When AgGaSe2 (P-4m2) is calculated with DFT-HSE06, the lattice parameter along the a axis is 3.969 Å, the lattice parameter c is 6.367 Å, the density is 5.554 g/cm3, the mean nearest-neighbor separation is 2.494 Å and the mean nearest-neighbour (NN) distance of selenium for a coordination number of 4 is 2.548 Å. Experimentally, AgGaSe2 (I-42d) has a density of 5.71 g/cm³ (single crystal).